Computed values

Calculations on rock-salt MgSe [Fm-3m] (-1.5% uniaxial strain along [111]) with SCAN+rVV10 yield a calculated min. direct gap of 3.385 eV. As measured, unstrained MgSe (zincblende, F-43m) has a band gap of 4.0 eV.
Calculations on trigonal ScCu$_2$GaO$_4$ [P$\bar{3}$m1] (at 8 GPa) with HSE06 yield a calculated band gap of 2.76 eV.
With MS-PBEl, we obtain for rutile VO2 [P42/mnm] (at 2.5 GPa) a magnetic moment per atom of 0.33 Bohr magnetons per atom.
Calculations on In3GaS2Te4 [P1] with r²SCAN yield a directionally averaged hole effective mass (harmonic mean) of 0.442 m_e, a Γ-point frequency of the computational cell's topmost phonon branch of 364.4 cm^-1 and a mixing energy relative to Ga$_2$STe$_2$ and In$_2$STe$_2$ in the Cc structure of 2.092 meV atom⁻¹.